DFT results

## H/Si(110) (H-capped everywhere but the reacting site), band of the bend of SiH bonded to three Si (6 modes per cell) at the reacting site before the step SiHCl3(g) → SiHCl2* + Cl* (at two bonded surface atoms (bare Si and bare Si)), cell covering 1.3 square nanometres
PBEsol results
intensity-weighted band centre (harmonic): 585 cm^-1